Within r²SCAN+SOC, tetragonal W5MoNb2Ta4 (No. 107) (remark: doubtful: it includes the strain energy of another functional's geometry) is found to have a formation energy of -0.1 eV/atom.